Calculated properties

Zn [C2/m, #12]; DFT-r2SCAN; lattice constant a: 13.44 Å; unit cell dimension b: 7.760 Å; length of lattice vector c: 9.628 Å
A15 Nb3Ge [Pm-3n, #223], rhodium atom occupying a germanium lattice site, 1 in 8; DFT-r2SCAN; lattice constant a: 5.146 Å; average distance from the dopant site to its 12 nearest neighbors: 2.891 Å; lattice volume change on a per-atom basis: -0.069 %
Ga7N3As4 [R3, #146], oxygen atom occupying a nitrogen lattice site, 1 in 6; DFT-r2SCAN; lattice constant a: 9.606 Å; length of lattice vector c: 9.085 Å; lattice volume change on a per-atom basis: 1.543 %
BaB2PbO6 [R-3], F substituting for O, 1 in 24; DFT-HSE06; lattice constant a: 5.118 Å; length of lattice vector c: 18.26 Å; average distance from the dopant atom to the nearest neighboring atom: 1.408 Å; lattice volume change on a per-atom basis: 1.827 %
ScV3B8 [P6/mmm, #191]; DFT-r2SCAN; lattice constant a: 3.012 Å; length of lattice vector c: 12.60 Å
CdZnO2 [P3m1]; DFT-r2SCAN; lattice constant a: 3.394 Å; length of lattice vector c: 16.91 Å
Ta3Nb5C6Si2 [P3m1, #156]; DFT-r2SCAN; lattice constant a: 3.191 Å; length of lattice vector c: 22.69 Å
HfTi3Pd2 [P4mm, #99]; DFT-r2SCAN; lattice constant a: 3.141 Å; length of lattice vector c: 10.20 Å